DFT results

At the GW (G0W0 from r2SCAN) level, Sc15W16SbN48 in R3 (start: r²SCAN) shows a computed electronic band gap of 1.02 eV.
According to DD-RSH-CAM with spin-orbit coupling, Ga2GeTe in I-42d has a computed electronic band gap of 0.90 eV.
At the DD-r2SCANH with spin-orbit coupling level, AgGa5S8 in F-43m shows a computed electronic band gap of 1.21 eV.
According to r2SCAN+rVV10, PdVTe5 in Cmcm (spin polarization neglected) has a computed electronic band gap of 0.00 eV.